| Crystal | Symmetry | Case | measured | Theory | Curie temperature by the fit to orders [K] |
|---|---|---|---|---|---|
| ilmenite-type MnNiO₃ | - | transition: Curie | Curie temperature 437 K (ilmenite) | r2SCAN+rVV10 fit to orders, Monte Carlo | 425 |
| Fe3TiO6 | P1 | transition: Curie | - | r2SCAN+U fit to orders, Monte Carlo | 466 |
| VCrLiF₆ | P3̄1c | transition: Curie | - | r2SCAN+rVV10 fit to orders, Monte Carlo | 124 |
| RuCrBa₂O₆ | P6₃mc | transition: Curie | - | r2SCAN fit to orders, Monte Carlo | 634 |
| CaMnTc2O6 | R3 | transition: Curie | - | r2SCAN+U fit to orders, Monte Carlo | 559 |
| VMn₂O₆ | P4₂/mnm | transition: Curie | - | r2SCAN+U fit to orders, Monte Carlo | 152 |
| manganous ferrite | Imma | transition: Curie | MnFe2O4 (Fd-3m): Curie temperature 575 K | r2SCAN+U fit to orders, Monte Carlo | 785 |
| OsCrCeO₆ | P312 | transition: Curie | - | r2SCAN+U fit to orders, Monte Carlo | 113 |
| V₅Rb₂O₁₀ | P1 | transition: Curie | - | r2SCAN+U fit to orders, Monte Carlo | 74 |
| ZnFe5O8 | F-43m | transition: Curie | - | r2SCAN+U fit to orders, Monte Carlo | 173 |
| Mn₃Ni₂O₈ | C2/m | transition: Curie | - | r2SCAN fit to orders, Monte Carlo | 296 |
| Co₂NiMg₂O₅ | P1̄ | transition: Curie | - | r2SCAN+U fit to orders, Monte Carlo | 121 |
| FeNi₂SbO₆ | R3 | transition: Curie | - | r2SCAN+U fit to orders, Monte Carlo | 178 |
| Mn₃Co₂F₁₀ | C2/m | transition: Curie | - | r2SCAN+U fit to orders, Monte Carlo | 67 |
| WTiO₄ | I4₁md | transition: Curie | - | r2SCAN+U fit to orders, Monte Carlo | 110 |
| CrMnRbTe₂ | I4̄m2 | transition: Curie | - | r2SCAN+rVV10 fit to orders, Monte Carlo | 421 |
| CrPdRbF₆ | Pnma | - | - | r2SCAN+U fit to orders, Monte Carlo | 73 |
| CrRb₂I₄Br | I4mm | transition: Curie | - | r2SCAN+U fit to orders, Monte Carlo | 3 |
| NaV2Br6 | Fdd2 | transition: Curie | - | r2SCAN+U fit to orders, Monte Carlo | 63 |
| CrRbF₆ | R3̄ | - | - | r2SCAN+U fit to orders, Monte Carlo | 1 |
| In₂MnCoO₆ | P2₁/c | transition: Curie | - | r2SCAN+U fit to orders, Monte Carlo | 101 |
| manganic fluoride | P6/m | - | - | r2SCAN+U fit to orders, Monte Carlo | 171 |
| V2O3F | Amm2 | - | - | r2SCAN+U fit to orders, Monte Carlo | 212 |
| Fe₈Si₃O₁₆ | P1 | transition: Curie | - | r2SCAN+U fit to orders, Monte Carlo | 340 |